Calculated properties

formula  space group  functional  direction-averaged hole mass [m0]
rhombohedral lead(II) oxide  R3m  r2SCAN, averaged at 300 K  0.466